At the PBE0-D3(BJ) level, gaseous GaEt3(PH3) shows a central-atom-to-ligand Ga-C distance of 1.988 Å, a central-atom-to-ligand Ga-P distance of 2.643 Å, an intrinsic atomic orbital (IAO) charge of the central Ga atom of 0.67 e and a QTAIM atomic charge q(Ga) at the central atom of 1.26 e. At the PBE0-D3(BJ) level, gaseous GaMe2(NH2) shows a central-atom-to-ligand Ga-C distance of 1.954 Å, a central-atom-to-ligand Ga-N distance of 1.816 Å, an intrinsic atomic orbital (IAO) charge of the central Ga atom of 0.95 e and a QTAIM atomic charge q(Ga) at the central atom of 1.42 e. At the ωB97X-D3(BJ) level, gaseous GaMe2(SiH3)⁻ (doublet, anion of: dimethyl(silyl)gallium) shows a central atom–ligand distance d(Ga–C) of 2.032 Å, a Ga–Si distance of 2.435 Å, a ∠C–Ga–C of 110 deg and a bond angle ∠(C–Ga–Si) of 111 deg. According to ωB97X-D3(BJ), gaseous GaMe2(NiPr2)⁻ (doublet, anion of: (diisopropylamido)dimethylgallium) (remark: the ion is at best metastable) has a central atom–ligand distance d(Ga–C) of 2.034 Å, a Ga–N distance of 1.943 Å, a ∠C–Ga–C of 110 deg, a smallest angle subtended at gallium by its carbon and nitrogen neighbours of 106 deg and a maximum bond angle θ(C-Ga-N) of 111 deg. At the ωB97X-D3(BJ) level, gaseous GaMe2(OSiH3) (name: dimethyl(siloxo)gallium) shows a central atom–ligand distance d(Ga–C) of 1.952 Å, a Ga–O distance of 1.804 Å, a ∠C–Ga–C of 133 deg, a smallest angle subtended at gallium by its carbon and oxygen neighbours of 112 deg and a maximum bond angle θ(C-Ga-O) of 115 deg. According to ωB97X-D3(BJ), the transition state of the gas-phase protolysis Ga(CH3)3 + N2H4 → Ga(NH2NH)(CH3)2 + CH4 (singlet path) has an interatomic distance R(Ga-C) of the cleaving bond of 2.27 Å, an order of the breaking gallium-carbon bond from Mayer analysis of 0.51, an interatomic distance R(H-N) of the cleaving bond of 1.34 Å, an order of the breaking hydrogen-nitrogen bond from Mayer analysis of 0.39, a bond-forming Ga···N distance of 2.00 Å and a Ga–N Mayer bond order (forming bond) of 0.66. According to PBE0-D3(BJ), gaseous GaMe3(NH2Me) has a central-atom-to-ligand Ga-C distance of 1.985 Å, a central-atom-to-ligand Ga-N distance of 2.171 Å, an intrinsic atomic orbital (IAO) charge of the central Ga atom of 0.83 e and a QTAIM atomic charge q(Ga) at the central atom of 1.37 e. At the ωB97X-D3(BJ) level, gaseous GaMe(SH)⁺ (singlet, cation of: methyl(sulfanyl)gallium) shows a Ga–C distance of 1.908 Å, a Ga–S distance of 2.114 Å and a bond angle ∠(C–Ga–S) of 178 deg.